Simulation summary

Within r2SCAN, Ge₂SbTe₄ (#12) is found to have a ΔHf of 0.0 eV/atom.